First-principles data

A substitutional rhodium impurity at the bismuth site (RhBi) in rhombohedral perovskite AlBiO$_3$ (site fraction 1/8) was studied in DFT-r2SCAN, where its substitution energy E$_{sub}$ equals 2.7 eV.